compound & symmetry & case & functional & result \\
\hline
YPdAs & P6$_{3}$mc & - & HSE06 hybrid DFT & D(E) averaged from about 0.2 eV below to about 0.2 eV above E$_{F}$ 0.122 states/eV per atom; modulus of rigidity (Hill average) 45.26 GPa; Young's modulus (Voigt–Reuss–Hill average) 119.2 GPa; elastic stiffness c11 202.7 GPa; elastic stiffness c12 123.4 GPa; elastic stiffness c13 60.06 GPa \\
CuGeP$_{2}$ & I$\bar{4}$2d & +2% biaxial strain in the (001) plane & TASK & D(E) averaged from about 0.2 eV below to about 0.2 eV above E$_{F}$ 0.486 states/eV per atom \\